First-principles data

crystal & space group & case & method & remark & result \\
\hline
PtNiGe & Pmmn, #59 & Cu-on-Ni substitution (Cu_Ni), dopant: Cu, 12.5% & GGA-PBEsol & - & electronic density of states near the Fermi level (within about 0.4 eV) 0.451 states/eV per atom \\
rock-salt ZrN & Fm-3m, #225 & B-on-N substitution (B_N), dopant: B, 12.5% & PW91 & doubtful & electronic density of states near the Fermi level (within about 0.4 eV) 0.305 states/eV per atom \\
Cu & Fm-3m & neutral Cu vacancy, 27-atom cell & GGA-PBE & doubtful & electronic density of states near the Fermi level (within about 0.4 eV) 0.257 states/eV per atom \\
WVC2 & Pmm2, #25 & B-on-C substitution (B_C) (next to 4 V and 2 W), dopant: B, 12.5% & GGA-PBE & - & electronic density of states near the Fermi level (within about 0.4 eV) 0.715 states/eV per atom; spin polarization around the Fermi energy -5.50 %; net spin magnetisation per cell 0.875 μB; highest spin magnetic moment among all atomic sites 0.126 μB \\
cubic CoZrF6 & Fm-3m & Sc substituting for Zr, 1 in 4 & optB88-vdW & - & electronic density of states near the Fermi level (within about 0.4 eV) 0.499 states/eV per atom; spin polarization around the Fermi energy -99.99 %; net spin magnetisation per cell 13 μB; highest spin magnetic moment among all atomic sites 2.851 μB \\
RuCoNi2Ge4 & Pm, #6 & neutral vacancy on the Co sublattice (V_Co) (site 1 of 2), 32 atoms per supercell & r²SCAN & - & electronic density of states near the Fermi level (within about 0.4 eV) 0.330 states/eV per atom \\
Au & - & - & PBE+D3(BJ) & - & electronic density of states near the Fermi level (within about 0.4 eV) 0.303 states/eV per atom \\
SnPtSe4 & P-3m1, #164 & - & DFT-LDA & - & electronic density of states near the Fermi level (within about 0.4 eV) 0.218 states/eV per atom \\
Co3NiSi8 & Cmmm, #65 & - & r²SCAN & - & electronic density of states near the Fermi level (within about 0.4 eV) 0.255 states/eV per atom \\
ScRuFe2O6 & R3 & neutral Fe vacancy (3-fold site), 40-atom cell & GGA-PBE & - & electronic density of states near the Fermi level (within about 0.4 eV) 0.481 states/eV per atom; spin polarization around the Fermi energy 10.13 % \\
Fe3Pt2Pd3Ni4 & P2/m, #10 & - & r²SCAN & - & electronic density of states near the Fermi level (within about 0.4 eV) 0.620 states/eV per atom; spin polarization around the Fermi energy -54.09 %; highest spin magnetic moment among all atomic sites 3.387 μB \\
Li2AuGa & F-43m, #216 & - & GGA-PBEsol & - & electronic density of states near the Fermi level (within about 0.4 eV) 0.294 states/eV per atom \\
Ti3AlN4 & P-43m & neutral Ti-on-Al antisite, 32-atom cell & r²SCAN & - & electronic density of states near the Fermi level (within about 0.4 eV) 0.444 states/eV per atom \\
ScAuSi & P-62m, #189 & - & DFT-LDA & - & electronic density of states near the Fermi level (within about 0.4 eV) 0.276 states/eV per atom \\
Li3Ag3Sn2 & Pmmm & Zn substituting for Ag (site 1 of 3), 8.33% Zn & GGA-PBE & - & electronic density of states near the Fermi level (within about 0.4 eV) 0.307 states/eV per atom \\
FeNi5O6 & C2/m, #12 & Li-on-Ni substitution (Li_Ni) (site 1 of 3), 1 in every 10 substituted & GGA-PBE & not the ground state; doubtful & electronic density of states near the Fermi level (within about 0.4 eV) 0.556 states/eV per atom; spin polarization around the Fermi energy -32.44 %; net spin magnetisation per cell 26.21 μB \\